Computed values

gaseous B(SH)3, name: tris(sulfanyl)borane | B2GP-PLYP-D3(BJ)//ωB97X-D3(BJ) (remark: not checked against measurements; the ion is at best metastable) | electron affinity E(optimized neutral) − E(optimized anion) -0.15 eV | vertical photodetachment energy of the anion 0.90 eV
gaseous OH, name: hydroxyl radical | ωB97M-V//ωB97X-D3(BJ) | electron affinity E(optimized neutral) − E(optimized anion) 1.70 eV
gaseous RhCp(cod), name: (1,5-cyclooctadiene)(cyclopentadienyl)rhodium | PBE0-D3(BJ)//ωB97X-D3(BJ) (remark: not checked against measurements; the ion is at best metastable) | electron affinity E(optimized neutral) − E(optimized anion) -0.28 eV | vertical photodetachment energy of the anion 0.25 eV
gaseous CuCp, name: (cyclopentadienyl)copper | B2GP-PLYP-D3(BJ)//ωB97X-D3(BJ) (remark: not checked against measurements; a structure keeps a stray imaginary mode) | electron affinity E(optimized neutral) − E(optimized anion) 0.79 eV | vertical photodetachment energy of the anion 1.14 eV
gaseous Si(iPr)F3, name: trifluoro(isopropyl)silane | CCSD(T)//ωB97X-D3(BJ) (remark: the ion is at best metastable; a dipole-bound anion wouldn't show in this basis) | electron affinity E(optimized neutral) − E(optimized anion) -0.97 eV
gaseous SOF2, name: thionyl fluoride | ωB97M-V//ωB97X-D3(BJ) | electron affinity E(optimized neutral) − E(optimized anion) 1.11 eV
gaseous C3H5 (SMILES [CH]1CC1) | ωB97M-V//ωB97X-D3(BJ) (remark: not checked against measurements) | electron affinity E(optimized neutral) − E(optimized anion) 0.35 eV
gaseous TeCl2, name: tellurium dichloride | CCSD(T)//ωB97X-D3(BJ) | electron affinity E(optimized neutral) − E(optimized anion) 2.62 eV